First-principles data

At the r2SCAN level, CuZn2AlTe4 (I-4) (temperature: 300) shows a r2SCAN-BTE phonon thermal conductivity at 300 K, maximised over all directions of 11.87 W/m·K, a lattice contribution to the thermal conductivity at 300 K (directional average, single isotope per element, r2SCAN + BTE) of 11.87 W/m·K, a r2SCAN BTE 4ph share of heat-carrying phonon scattering at T = 300 K of 15.1 %, a r2SCAN BTE mean free path Λ$_{50}$ at 50% thermal conductivity accumulation at 300 K of 224.0 nm, a κ$_{ph}$,a (300 K, r2SCAN BTE) of 11.87 W/m·K and a lattice thermal conductivity along the b axis at 300 K (BTE, r2SCAN) of 11.87 W/m·K. At the r2SCAN level, Be$_3$HgBr$_8$ (Cc) shows a mass density of 2.05 g/cc, a decomposition energy (negative if stable) of 31 meV per atom and a cohesive energy of 2.86 eV/atom. At the r2SCAN+rVV10 level, SnNa$_4$P$_6$O$_{18}$ (P1) shows a mass density of 2.88 g/cc and a cohesive energy of 5.10 eV/atom. At the HSE06 level, NbZn$_2$LaN$_4$ (P3$_1$21) shows a theoretical min. direct gap of 3.28 eV and a theoretical band gap with SOC of 2.92 eV. At the PBEsol level, La$_2$LiO$_3$ (Immm) shows an electron-phonon-coupling-weighted log-average phonon energy of 23.1 meV, an intrinsic London penetration depth of 71 nm, a ξ$_{clean}$ of 1205 nm, a superconducting gap variation over the Fermi surface of 174 % and a λ$_{ep}$⟨(ħω)²⟩ of 360 meV². At the the bands' velocities (r2SCAN, with PBEsol's spin-orbit correction) level, MgHf2N3 (P-3m1) (spin-orbit: if heavy) shows an unscreened free-carrier plasma energy (r2SCAN meta-GGA, any SOC correction included) of 4.65 eV. According to anisotropic Eliashberg theory in r2SCAN, Tc$_3$N (P$\bar{3}$m1) (spin-orbit: if heavy) has a T$_c$ (anisotropic Eliashberg, r2SCAN, any SOC correction included) of 7.3 K. At the HSE06 level, PtSiS (Pbca) shows a net spin moment of 0.00 μ_B/atom. According to r2SCAN, AlGa$_5$Ba$_4$O$_{12}$Te (I$\bar{4}$) has a V/N of 20.5 Å3/atom. According to r2SCAN, GaNi$_8$Co$_7$ (P4/mmm) has a mass density of 9.18 g/cc, a decomposition energy (negative if stable) of 28 meV per atom, a cohesive energy of 4.63 eV/atom and a density of states at the Fermi level of 0.86 per eV per atom. At the r2SCAN+rVV10 level, Mg2In4Se3S5 (P3m1) shows a mass density of 4.34 g/cc, a decomposition energy (negative if stable) of 63 meV per atom and a cohesive energy of 3.64 eV/atom. At the PBEsol level, W$_2$MgO$_6$ (P2$_1$/c) shows a mass density of 8.20 g/cc and a decomposition energy (negative if stable) of 42 meV per atom. According to Boltzmann transport at a constant relaxation time (r2SCAN's bands fitted to HSE06's, with spin-orbit coupling), ZnCdSb$_4$ (P2$_1$2$_1$2$_1$) (temperature: 600, bands: hse06, doping: 19) has a S (n$_e$ = 10¹⁹ cm⁻³, T = 600 K, constant τ) of -384 μV K⁻¹, a transport effective mass at an electron density of 10¹⁹ cm⁻³ and 600 K of 0.42 mₑ, a Fermi surface complexity factor at an electron concentration of 10¹⁹ cm⁻³ and 600 K of 3.6, a doping-optimized n-type power factor at 600 K for a 10 fs scattering time of 31.0 μW/(cm K²), a maximum n-type power factor along the best axis at 600 K (τ = 10 fs) of 46.3 μW/(cm K²) and an n-type PF_best/PF_worst at 600 K and the optimal doping for the best axis of 5.2. According to r2SCAN, Nb$_2$Se (P4/nmm) has an average interband ε$_2$ from 800 to 2500 nm of 38.3, a ⟨σ$_{abs}$⟩/V over the 700–1350 nm band for a small sphere in H₂O of 4.4 μm² per μm³ and a ⟨σ$_{abs}$⟩/V over the 400–700 nm band for a small sphere in H₂O of 14.2 μm² per μm³. At the r2SCAN level, Sc3Mg7N2 (R-3m) shows an E$_{form}$ of -0.73 eV/atom. According to r2SCAN, β-Bi$_2$Rh has an electron-phonon resistivity at 300 K along the direction of highest conductivity of 46.68 μΩ·cm. At the r2SCAN level, Al$_4$CuSb$_3$Te$_2$ (I$\bar{4}$m2) shows a V/N of 28.6 Å3/atom. At the r2SCAN level, TlPd$_6$Mn (I4mm) (remark: the magnetic order is undecided) shows a net spin moment of 0.64 μ_B/atom. At the r2SCAN+rVV10 level, PbGeTe$_2$ (R3m) shows a total (electronic + ionic) dielectric constant of 191.7. At the HSE06 level, WScB$_4$ (Pbam) shows a theoretical min. direct gap of 0.57 eV, a mass density of 7.66 g/cc and a decomposition energy (negative if stable) of 126 meV per atom. At the r2SCANh level, Cr$_3$Al$_2$Ca$_3$O$_{12}$ (Ia$\bar{3}$d) shows an E$_{form}$ of -2.82 eV/atom. According to HSE06, Pb$_6$Tl$_6$CdK$_6$ (R$\bar{3}$) has a theoretical bandgap of 0.41 eV. At the r2SCAN level, a (100)-oriented surface of PtMnO$_4$ (I4$_1$md) shows a surface energy σ of 1.25 J/m^2. According to r2SCAN, Ga$_2$La$_2$PbBaO$_8$ (P2$_1$) has a bulk modulus B of 97 GPa. At the r2SCAN level, LaNF (C2/m) shows a theoretical min. direct gap of 1.71 eV. According to r2SCAN+U, HfW3O8 (P3m1) has a mass density of 10.25 g/cc. At the HSE06 level, Sr8BiSb3Se2 (C2) (carriers: both) shows a hole Fermi surface complexity factor (HSE06) of 0.9, an assured HSE06 complexity factor for holes of 0.9, a min[E$_{VB1}$(k) − E$_{VB2}$(k)] for the top two valence bands near the VBM (HSE06) of 0.16 eV and a larger of the conduction- and valence-band DOS effective masses from HSE06 of 0.36 mₑ. According to revTPSS, TaSc$_2$C$_2$N (P$\bar{3}$m1) has an E$_{form}$ of -1.21 eV/atom. According to r2SCAN, GaHg$_2$Ag$_2$AsSe$_6$ (Cm) has a theoretical bandgap of 1.37 eV. At the r2SCAN level, Ru$_2$ThP$_2$ (Pnma) (temperature: 300) shows a r2SCAN-BTE phonon thermal conductivity at 300 K, maximised over all directions of 10.95 W/m·K, a lattice contribution to the thermal conductivity at 300 K (directional average, single isotope per element, r2SCAN + BTE) of 8.96 W/m·K, a r2SCAN BTE 4ph share of heat-carrying phonon scattering at T = 300 K of 2.0 %, a r2SCAN BTE mean free path Λ$_{50}$ at 50% thermal conductivity accumulation at 300 K of 83.0 nm, a κ$_{ph}$,a (300 K, r2SCAN BTE) of 8.30 W/m·K and a lattice thermal conductivity along the b axis at 300 K (BTE, r2SCAN) of 10.95 W/m·K. At the r2SCAN level, SrGe3Si4 (R-3m) shows a V/N of 22.5 Å3/atom. According to r2SCAN, BaIr2Sn2 (P4/nmm) has a theoretical bandgap of 0.00 eV.